Q: What does GFN1-xTB (tight binding) give for ordered InP0.75Sb0.25 (R3m, #160) (on the lattice of In4As3Sb)?
A: The lowest optical phonon frequency at Γ (imaginary shown as negative) is 18.75 cm⁻¹.

Q: What does DFT-HSE06 give for La2Mn2O3Te2 (I4/mmm, #139) (-1.6% biaxial strain in the (100) plane) (remark: doubtful: the result may have an error that comes from the set-up or the analysis)?
A: The highest spin moment of any atom is 4.245 μB.

Q: What does r²SCAN+SOC give for Sc2ZrAuCu2Al3 (Amm2)?
A: The atomic volume is 17.2 Å^3/atom.

Task: estimate the DFT-PBEsol result for Ir3In2Al (P4/mmm) (+3.6% biaxial strain in the (001) plane).
Answer: atomic volume 15.9 Å^3/atom